First-principles data

When the gas-phase dissociative ionization e⁻ + RuHF2 → RuF2⁺ + H + 2 e⁻ is calculated with B2GP-PLYP-D3(BJ)//ωB97X-D3(BJ) (remark: not checked against measurements), the thermochemical threshold energy at 0 K is 12.62 eV.

When an As substitutional complexed with a Zn substitutional in Si (charge -1, atom: Zn with 3 Si at 2.34 Å and 1 As at 2.46 Å, part of the defect) is calculated with r²SCAN ΔSCF (remark: such values missed their lab check, which had only other elements; one k-point can split like atoms by about 0.3 eV), the core-level Zn 2p binding-energy shift (relative to Zn on Si's site at charge -2) is 0.53 eV, the initial-state part of the Zn 2p shift (relative to Zn on Si's site at charge -2) is 0.33 eV and the final-state (screening) part of the Zn 2p shift (relative to Zn on Si's site at charge -2) is 0.20 eV.

When a neutral Pd atom interacting with a neutral Ag atom in vacuum (lowest electronic state found, classical scattering by the repulsive part of the potential, by centre-of-mass energy) is calculated with scalar-relativistic CCSD(T) (remark: not checked against measurements; less sure, as one determinant describes the pair poorly), the momentum-transfer cross section (at 100 eV) is 5.12 Å².

When B-doped monoclinic HfO2 (P21/c) with B on 6.25% of cation sites and charge-compensating vacancies on 1.56% of O sites (stress-free, one quasi-random Hf30B2O63 cell) is calculated with PBEsol, the mean static permittivity (at fixed strain) is 17.1, the lowest principal static permittivity (at fixed strain) is 14.9, the middle principal static permittivity (at fixed strain) is 17.5 and the highest principal static permittivity (at fixed strain) is 18.9.

We ran transition-state theory on rev-vdW-DF2//r²SCAN+rVV10 on the reaction O-H* + Ru(EtCp)2 → O-Ru(EtCp)* + EtCpH (Ru(EtCp)2 = bis(ethylcyclopentadienyl)ruthenium) at a full inhibitor layer of (diethylamino)trimethylsilane (bound by SiMe3(NEt2) + H* → SiC3H9* + C4H11N; 0.7 per nm²) on methylated a-SiO2 representing SiOCH, with surface densities of 2.8 nm⁻² for Si-CH3 and 1.4 nm⁻² for OH (1.45 nm² cell, gas at 10 Pa) (remark: not checked against measurements; one patch of a glass that a learned potential made; the slab may have a lower form; with estimated vibrations) and found that its log10 of the net rate per site in s⁻¹, ignoring competing reactions (150 °C) is -23.9, its log10 of the net rate per site in s⁻¹, ignoring competing reactions (250 °C) is -18.7 and its log10 of the net rate per site in s⁻¹, ignoring competing reactions (350 °C) is -15.6.

We ran harmonic transition-state theory on rev-vdW-DF2 on *CH3C(CH2)N + *O → *CH3C(CH)N + *OH on Mo(321) (remark: this method missed its lab check on barriers) and found that its log10 of the forward rate constant in s⁻¹ (200 °C, per site at unit coverages) is 2.3, its log10 of the forward rate constant in s⁻¹ (300 °C, per site at unit coverages) is 4.3, its log10 of the forward rate constant in s⁻¹ (400 °C, per site at unit coverages) is 5.8 and its log10 of the backward rate constant in s⁻¹ (300 °C, per site at unit coverages) is 5.6.

When the gas-phase reaction TiI → Ti + I is calculated with r²SCAN-D4//PBE0-D3(BJ) (remark: a ground state's spin is unsure), the bond dissociation enthalpy at 298 K is 351.0 kJ/mol.

When gaseous MoCpCl2⁻ (triplet, anion of: dichloro(cyclopentadienyl)molybdenum) is calculated with ωB97M-V//ωB97X-D3(BJ), the electronic energy of the quintet relative to the triplet is 0.28 eV.